{"formula": "Ni1 Ru1 Sc1", "sg": "Imma", "case": "(0 1 1) slab, terminated by a half-occupied layer of Ru over Sc", "xc": "r2SCAN", "outward relaxation of surface Ru atoms relative to the slab center [Å]": -0.07}
{"formula": "murchisite (Cr5S6)", "sg": "P-31c", "xc": "r2SCAN", "nearest-neighbour Cr–S distance [Å]": 2.43}
{"formula": "Cu1 S5 Sn2 Ti1", "sg": "Cmc21", "case": "(0 0 1) slab, terminated by S over Sn", "xc": "r2SCAN+rVV10", "electron work function [eV]": 5.57}
{"formula": "Ba4 O1 P2", "sg": "Cmce", "case": "(1 1 0) slab, terminated by a half-occupied layer of O over P", "xc": "r2SCAN+rVV10", "E_surf [J/m²]": 0.66}
{"formula": "Sc3RhC4", "sg": "C2/m", "case": "(001) surface, ending in 2 C over 2 Sc, 2 C and Sc", "xc": "r2SCAN", "electron work function [eV]": 2.74}
{"formula": "Ni6 Si6 Y1", "sg": "P-4b2", "case": "(1 0 0) slab, terminated by a half-occupied layer of Y over Ni", "xc": "r2SCAN", "electron work function [eV]": 4.10}
{"formula": "barium nickel fluoride (BaNiF4)", "sg": "Cmc21", "case": "(1 0 0) slab, terminated by a half-occupied layer of BaNiF4 over BaNiF4", "xc": "r2SCAN+U", "depth of empty surface states below the conduction band minimum [eV]": 0.71, "azimuthally averaged tensile surface stress [N/m]": 0.7}
{"formula": "CaGa2Se4", "sg": "Fddd", "case": "Ca on Ga's site, site 32h at 0.08 0.3 0.25", "xc": "HSE06", "remark": "further charges may be stable", "(−1/0) level relative to the valence band maximum [eV]": 0.54, "(−1/0) level's depth below the conduction band minimum [eV]": 2.50}
{"formula": "diamond-cubic silicon", "case": "tungsten hopping between interstitial positions, 1+ charge state, unpaired electrons: 1", "xc": "RPA+ on HSE06's orbitals", "remark": "If the spin changes on the way, to 3 unpaired electrons, the barrier in r2SCAN could be as low as 2.05 eV; If the spin changes on the way, to 3 unpaired electrons, the barrier in HSE06 could be as low as 1.92 eV", "three-dimensional diffusion barrier [eV]": 2.24}
{"formula": "Rb1 S2 Sb1", "sg": "P-1", "case": "chromium on the antimony site (Cr_Sb), Wyckoff 2i, at 0.28 0.99 0.59 in direct coordinates", "xc": "r2SCAN+rVV10 with HSE06 band edges", "remark": "further charges may be stable", "emission bandwidth at 300 K for hole capture by a center of charge -1 [eV]": 0.43}
{"formula": "Cl5 K1 Sn2", "sg": "I4/mcm", "case": "(0 0 1) slab, terminated by a half-occupied layer of K over 2 Cl, from the bulk band edges", "xc": "HSE06", "ionisation energy [eV]": 5.74}
{"formula": "zinc-blende GeSi", "sg": "F-43m", "case": "La on Ge's site", "xc": "r2SCAN with HSE06 band edges", "unpaired electron number in the q = +1 state": 0.00, "unpaired electron number in the q = 0 state": 1, "unpaired electron number in the q = -1 state": 0.00}
{"formula": "K3NaP2O6F2", "sg": "P-3m1", "case": "(10-10) surface, ending in half a plane of KNa over 2 O, from the bulk band edges", "xc": "HSE06", "ionisation energy [eV]": 5.75}
{"formula": "Ca1 O5 Te2", "sg": "P21/c", "case": "nickel on the tellurium site (Ni_Te), 4e (0.35, 0.14, 0.49)", "xc": "DD-RSH-CAM", "(−2/+1) level relative to the valence band maximum [eV]": 2.36, "(−2/+1) level's depth below the conduction band minimum [eV]": 3.83, "(−4/−2) level relative to the valence band maximum [eV]": 5.19, "(−4/−2) level's depth below the conduction band minimum [eV]": 1.00}
{"formula": "BaCu2O3", "sg": "Cmmm", "case": "(001) surface, ending in half a plane of Ba over Cu2O3", "xc": "r2SCAN", "outward relaxation of surface Ba atoms relative to the slab center [Å]": -0.28}
{"formula": "Cd3 Te4 Zn1", "sg": "I-42m", "case": "lithium on the zinc site (Li_Zn), at the allowed chemical potentials that minimize its formation energy", "xc": "r2SCAN+rVV10 with HSE06 band edges", "midgap formation energy [eV]": 0.11}